Calculated properties

- MnPt7 in Fm-3m: r²SCAN differential Raman cross section per unit volume of the strongest line 0 ×10⁻⁹ per cm per sr, differential Raman cross section per unit volume summed over all lines 0 ×10⁻⁹ per cm per sr
- Ti<sub>3</sub>TaC<sub>4</sub> in Pm-3m: r²SCAN differential Raman cross section per unit volume of the strongest line 0 ×10⁻⁹ per cm per sr, differential Raman cross section per unit volume summed over all lines 0 ×10⁻⁹ per cm per sr
- antiperovskite Mn4N in Pm-3m: r²SCAN differential Raman cross section per unit volume of the strongest line 0 ×10⁻⁹ per cm per sr, differential Raman cross section per unit volume summed over all lines 0 ×10⁻⁹ per cm per sr
- SrBi3 in Pm-3m: r2SCAN+rVV10 differential Raman cross section per unit volume of the strongest line 0 ×10⁻⁹ per cm per sr, differential Raman cross section per unit volume summed over all lines 0 ×10⁻⁹ per cm per sr
- L12 Ni<sub>3</sub>Sn in Pm-3m: r²SCAN differential Raman cross section per unit volume of the strongest line 0 ×10⁻⁹ per cm per sr, differential Raman cross section per unit volume summed over all lines 0 ×10⁻⁹ per cm per sr
- infinite-layer SrFeO<sub>2</sub>: r2SCAN+U differential Raman cross section per unit volume of the strongest line 0 ×10⁻⁹ per cm per sr, differential Raman cross section per unit volume summed over all lines 0 ×10⁻⁹ per cm per sr
- beta-brass (CuZn): r²SCAN differential Raman cross section per unit volume of the strongest line 0 ×10⁻⁹ per cm per sr, differential Raman cross section per unit volume summed over all lines 0 ×10⁻⁹ per cm per sr
- BaTaO3 in Pm-3m: r²SCAN differential Raman cross section per unit volume of the strongest line 0 ×10⁻⁹ per cm per sr, differential Raman cross section per unit volume summed over all lines 0 ×10⁻⁹ per cm per sr